crystal; space group; theory; electron work function [eV]
NbWB(011) surface; Fmmm, orthorhombic; DFT-r2SCAN; 3.83